First-principles data

Compound; Space group; System; Functional; Remark; Result
GaN (gallium nitride); No. 186; WZ, isotropic in-plane tensile strain in (11-20), out-of-plane σzz = 0; RPBE; "not checked against measurements; in r2SCAN an instability sets in before the peak"; "ideal biaxial strength (first peak of the true stress) 27.1 GPa; engineering biaxial strain at the peak stress 14 %"
Ga2O3 (gallium oxide); No. 12; β-Ga2O3-type structure, b < c < a, β = 104°, equibiaxial tensile strain in the (001) plane, relaxed along the plane normal; RPBE; "not checked against measurements; in r2SCAN an instability sets in before the peak"; "ideal biaxial strength (first peak of the true stress) 19.4 GPa; engineering biaxial strain at the peak stress 8.4 %"
Si; Fd-3m; in biaxial tension in (111), equal strains in the plane, free along its normal; r2SCAN; not checked against measurements; "ideal biaxial strength (first peak of the true stress) 18.7 GPa; engineering biaxial strain at the peak stress 18 %; ratio of the ideal strength to the biaxial modulus 0.080"
W (tungsten); No. 229; biaxial tension, εxx = εyy, σzz = 0, z ⊥ (110); PBEsol; "not checked against measurements; in r2SCAN an instability sets in before the peak"; "ideal biaxial strength (first peak of the true stress) 30.2 GPa; engineering biaxial strain at the peak stress 10.8 %"
Al2O3 (alumina); No. 167; corundum structure, equibiaxial tensile strain in the (10-10) plane, out-of-plane stress relaxed; RPBE; "not checked against measurements; in r2SCAN an instability sets in before the peak; the crystal gives way abruptly"; "ideal biaxial strength (first peak of the true stress) 26.4 GPa; engineering biaxial strain at the peak stress 9 %"
NiSi (nickel monosilicide); No. 62; MnP-type, b < a < c, equibiaxial tensile strain in the (001) plane, relaxed along the plane normal; RPBE; "not checked against measurements; not well converged with the k-mesh, so an early peak may not be real"; "ideal biaxial strength (first peak of the true stress) 14.1 GPa; engineering biaxial strain at the peak stress 12.7 %"
SiC (silicon carbide); No. 186; 4H phase, isotropic in-plane tensile strain in (11-20), relaxed along the plane normal; PBEsol; not checked against measurements; "ideal biaxial strength (first peak of the true stress) 45.3 GPa; engineering biaxial strain at the peak stress 16 %"
LiNbO3 (lithium niobate); No. 161; LiNbO3 structure, (0001) biaxial tension, equal in-plane strains, zero out-of-plane normal stress; HSE06 on r2SCAN geometries; "not checked against measurements; in r2SCAN an instability sets in before the peak"; ideal biaxial strength (estimated at r2SCAN's peak strain) 8.90 GPa